Calculated properties

1. monoclinic AlV₂O₆F·2H₂O (space group C2/m), scheme: MBD-FI, parts: layers: HSE06+MBD-FI (on r2SCAN+rVV10's structures) exfoliation energy in HSE06+MBD-FI 45.8 meV/Å²
2. triclinic Cu₃Si₄O₁₀(OH)₂ (space group P1̄), scheme: MBD-FI, parts: layers: HSE06+MBD-FI (on r2SCAN+U+rVV10's structures) exfoliation energy in HSE06+MBD-FI 9.8 meV/Å²
3. monoclinic LiSn₂O₃(OH)₃ (space group Cm), scheme: MBD-FI, parts: layers: HSE06+MBD-FI (on r2SCAN+rVV10's structures) (remark: unreliable with an alkali metal) exfoliation energy in HSE06+MBD-FI 88.5 meV/Å²
4. rhombohedral Sc₆TaTe₇I₇ (space group R32), scheme: MBD-FI, parts: layers: HSE06+MBD-FI (on r2SCAN+D4's structures) exfoliation energy in HSE06+MBD-FI 11.2 meV/Å²